DFT results

GaAlSb2 in P-4m2, K on Ga's site, an ordered alloy; DD-RSH-CAM; closest potassium–antimony distance, charge state 0 3.10 angstrom; off-centre displacement of the K atom at charge 0 1.11 angstrom; closest potassium–antimony distance, charge state -1 3.11 angstrom; off-centre displacement of the K atom at charge -1 1.23 angstrom; closest potassium–antimony distance, charge state -2 3.09 angstrom; off-centre displacement of the K atom at charge -2 1.22 angstrom